Calculated properties

Calculations on LiMnZrS4 (Imma) with DFT (PBEsol) yield an energy of formation of -1.2 eV/atom.
With rSCAN, we obtain for Pd₂PtCd₂O₈ (C2/m) (remark: doubtful: it includes the strain energy of another functional's geometry) an energy of formation of -0.8 eV/atom.
Calculations on Sn₅STe₄ (Imm2) with r2SCAN+rVV10 (remark: doubtful: it includes the strain energy of another functional's geometry) yield an energy of formation of -0.3 eV/atom.
Calculations on CdSn₂S₃ (Cmcm) with r2SCAN+rVV10 yield an energy of formation of -0.6 eV/atom.
Calculations on SbAs₃Se₆ (P2₁/m) with PET-OMAD-S+D3(BJ) (machine-learned potential) yield an energy of formation of -0.1 eV/atom.
Calculations on Ti₂W₂N₃ (I4/mmm) with SOGGA yield an energy of formation of -1.2 eV/atom.
With r2SCAN meta-GGA, we obtain for AuAgNi₂In (R3m) an energy of formation of 0.2 eV/atom.
With HSE06 hybrid DFT, we obtain for YSeS (Cm) an energy of formation of -1.9 eV/atom.
With MS0, we obtain for AgAl₂AsSe₂ (I4̄m2) an energy of formation of -0.6 eV/atom.
Calculations on VCu2 (Cmcm) with mBEEF (remark: doubtful: it includes the strain energy of another functional's geometry) yield an energy of formation of 0.1 eV/atom.
Calculations on Mo4IrPt2Ni (Amm2) with MACE-MPA-0 (machine-learned potential) yield an energy of formation of -0.1 eV/atom.
With PET-OMat-S (machine-learned potential), we obtain for Sc₃BiN (Pm3̄m) an energy of formation of -1.0 eV/atom.